Computed values

compound, symmetry, case, method, remark, result
FeCo14Ir intermetallic, Amm2, -, r²SCAN + spin-orbit coupling, -, magnetic anisotropy constant 0.97 MJ/m³; magnetic anisotropy energy 0.072 meV per magnetic atom; magnetic anisotropy field 1.3 T; magnetic hardness parameter 0.58; bound on the energy product 713 kJ/m³
YbPt2Si (ytterbium platinum silicide), Pnma, -, r²SCAN, -, lowest plasmon 17.05 eV; width of hyperbolic range 0.00 eV
BaPr2CoS5 (barium praseodymium cobalt sulfide), I4/mcm, -, r²SCAN, -, mean Bader charge (Ba) 1.54 e; mean Bader charge (Pr) 1.95 e; mean Bader charge (Co) 0.89 e; mean Bader charge (S) -1.26 e
BaRh(PO4)2, C2/m, -, r²SCAN, -, spin wave stiffness 128 meV Å²; exchange stiffness 0.32 pJ/m
θ-Al2O3, C2/m, vacancy–Si defect pair (VO–SiAl), HSE, Si_Al–v_O(+3) is lower with its parts further apart, transition level above valence band (+3/+1) 2.54 eV; transition level below conduction band (+3/+1) 4.03 eV
Ti5VMn4 intermetallic, P4/mmm, -, r²SCAN, -, Curie Weiss temperature 869 K
Sc2HfPt2 intermetallic, P4/mbm, -, r²SCAN, -, quadrupole coupling size (Hf) 1888 MHz; highest NQR line (Hf) 405 MHz; field gradient Vzz (Pt) -16.7 ×10²¹ V/m²; field gradient's asymmetry (Pt) 0.35
Cd5Te4S, R3m, -, r²SCAN+rVV10, -, rms displacement along one axis at 298 K (Cd) 0.163 Å; rms displacement along one axis at 298 K (Te) 0.147 Å; rms displacement along one axis at 298 K (S) 0.128 Å
Li3Ca2IrO6, C2/m, -, r²SCAN, -, quadrupole coupling size (Ir) 390 MHz; highest NQR line (Ir) 197 MHz
La2Co2O3Se2, I4/mmm, -, r²SCAN shifted to the HSE06 gap, -, refractive index at long wavelengths 2.31; electronic permittivity 5.35; refractive index at 589 nm 2.39; birefringence at long wavelengths 0.094; birefringence at 589 nm 0.110; Abbe number 24
CrFe2PtN (chromium iron platinum nitride), P4/mmm, -, r²SCAN + spin-orbit coupling, -, "orbital moments (spins along c, Fe) 0.065 μB; orbital moments (spins along c, N) 0.007 μB; orbital moments (spins along a, Cr) 0.001 μB; orbital moments (spins along a, Fe) 0.051 μB"
Ho3Ga5O12 garnet, -, temp. 600 K, r²SCAN, -, frequency below which heat is carried in 100 nm grains (50%) 49 cm-1; frequency below which heat is carried in 100 nm grains (90%) 162 cm-1